First-principles data

According to r²SCAN+U+rVV10, TaVO5 [#62] has a mean atomic volume of 13.7 Å³/atom. According to DFT (r2SCAN), SrLaO2 [I41/amd] has a mean atomic volume of 17.0 Å³/atom. According to DFT (r2SCAN), Pd3BiTe [R3] has a mean atomic volume of 22.0 Å³/atom. According to DFT (r2SCAN), Ba2NbSbO6 [#146] has a mean atomic volume of 16.4 Å³/atom. According to DFT (r2SCAN), ZrRhAs [#216] has a mean atomic volume of 18.6 Å³/atom. According to DFT (r2SCAN), Cs3Ag [#189] has a mean atomic volume of 85.3 Å³/atom. At the r²SCAN+rVV10 level, Y3Te2Se2 [#12] shows a mean atomic volume of 29.3 Å³/atom. According to r²SCAN0, ScTaO4 [#12] has a mean atomic volume of 13.5 Å³/atom.